Calculated properties

## otherwise clean Si0.5Ge0.5(001)-2×1, strained to the lattice of Si (−2.0%), reaction SiH2Cl* → SiH2* + Cl* (decomposition of an adsorbed fragment; the group's Cl moves to a surface Si atom that is three or more bonds from its site, and its Si atom bonds to a surface Si atom that is two bonds from its site) at the two atoms of one dimer (Si-SiH2Cl and Si-Cl), 2.36 nm² cell
rev-vdW-DF2//r2SCAN+rVV10 results
remark: not checked against measurements; a state with two lone dangling bonds may have a lower, spin-polarized form; one random arrangement of the alloy; the reference surface relaxed to a lower form
energy of reaction: -0.29 eV

## single Na adatom on Si(100)-(2×1):Cl (1 Cl per Si dimer atom)
transition-state theory on r2SCAN+rVV10 results
remark: this method missed its lab check on barriers; may depend on the cell and k-mesh
surface-diffusion hop rate per path, lowest-barrier direction, 25 °C: 35 s⁻¹
surface-diffusion hop rate per path, lowest-barrier direction, 100 °C: 4900 s⁻¹
surface-diffusion hop rate per path, lowest-barrier direction, 250 °C: 1.4e+06 s⁻¹
surface-diffusion hop rate per path, lowest-barrier direction, 400 °C: 3.1e+07 s⁻¹

## bare Rh(111), ordered monolayer of the phosphonic acid C4H11O3P (R-PO(OH)2 → RPO3* + H2, R = butyl), 3.22 molecules per nm², 1 per cell
optB88-vdW on rev-vdW-DF2 geometries results
remark: this kind of calculation missed its lab check; such changes were mostly too negative; noisy by about 0.05 eV
change in work function after coating (Δφ): -0.67 eV

## zinc-blende InP [F-43m], C on P's site next to interstitial H, charge 0
r²SCAN results
average Bader charge of 3 In atoms 2.4 Å from the defect center: 0.90 e
QTAIM charge of a single In atom 2.8 Å away from the defect centre: 0.81 e
average Bader charge of 3 P atoms 4.0 Å from the defect center: -0.82 e
average Bader charge of 4 P atoms 4.1 Å from the defect center: -0.83 e
average Bader charge of 3 P atoms 4.4 Å from the defect center: -0.83 e